Computed values

Calculations on ordered AlP₀.₄As₀.₂Sb₀.₄ (R3m, No. 160) with DFT-PBEsol yield a ΔE_f of -0.29 eV per atom.
With MACE-MPA-0 (machine-learned potential), we obtain for In2ScAg2Pd (I4/mmm) (remark: doubtful: it relaxed to a cell whose proportions differ from the given one's by over 8%) a ΔE_f of -0.33 eV per atom.
Calculations on Ba2Pb2Hf3ZrO12 (P-4m2) with DFT-r2SCAN yield a ΔE_f of -3.17 eV per atom.
Calculations on Cd4Al3GaAs4S4 (R3m) with DFT-r2SCAN yield a ΔE_f of -0.73 eV per atom.
Calculations on SrScPd2Al (I-4m2) with DFT-HSE06 (remark: doubtful: it includes the strain energy of another functional's geometry) yield a ΔE_f of -0.81 eV per atom.
Calculations on PdPtGe (P3m1) with DFT-PBEsol yield a ΔE_f of -0.43 eV per atom.
With DFT-PBEsol, we obtain for Ba₅SrS₅O (Cm, No. 8) a ΔE_f of -2.18 eV per atom.
Calculations on TiNb₅Ni₆ (Immm, No. 71) with DFT-PBEsol yield a ΔE_f of -0.21 eV per atom.
With PET-OMat-S (machine-learned potential), we obtain for InGa6N4Sb3 (Cm) a ΔE_f of 0.00 eV per atom.
Calculations on Cd₂HgSe₂Te (Imm2, No. 44) with DFT-r2SCAN yield a ΔE_f of -0.54 eV per atom.
With AM05, we obtain for ordered CsLiSe₀.₅S₀.₅ (P-1, No. 2) (remark: doubtful: it includes the strain energy of another functional's geometry) a ΔE_f of -1.00 eV per atom.
With PET-OMat-S (machine-learned potential), we obtain for Sc₃AgAl₃Ge₂ (P-62m, No. 189) a ΔE_f of -0.58 eV per atom.
With MACE-MPA-0 (machine-learned potential), we obtain for Ta₂MnRu (P4/mmm, No. 123) a ΔE_f of -0.32 eV per atom.
Calculations on BaSr₃Sb₂O (I4mm, No. 107) with DFT-PBEsol yield a ΔE_f of -1.64 eV per atom.
Calculations on Sn₂Te₅ (C2/m, No. 12) with BEEF-vdW (remark: doubtful: it includes the strain energy of another functional's geometry) yield a ΔE_f of -0.10 eV per atom.
With DFT-HSE06, we obtain for TiTaMn (I4mm) (remark: doubtful: it includes the strain energy of another functional's geometry) a ΔE_f of 0.28 eV per atom.